Simulation summary

crystal & space group & functional & V/N [A^3/atom] \\
\hline
orthorhombic LaYNiPt & Amm2 & DFT (r2SCAN) & 22.6 \\
orthorhombic Gd$_{2}$Ni$_{3}$Si$_{5}$ & Ibam & DFT (r2SCAN) & 15.1 \\
MnNi4Al & C2/m & DFT (r2SCAN) & 11.3 \\
trigonal KInSnCl$_{6}$ & P312 & r2SCAN+rVV10 & 30.4 \\
Sr3NiFe2O9 & P-3m1 & r2SCAN+U & 11.2 \\
FeCoIr4 & Cmc21 & DFT (r2SCAN) & 13.4 \\
orthorhombic Ca$_{3}$NbAs$_{3}$O & Pnma & DFT (r2SCAN) & 24.5 \\
LiGdS2 & I41/amd & DFT (r2SCAN) & 21.2 \\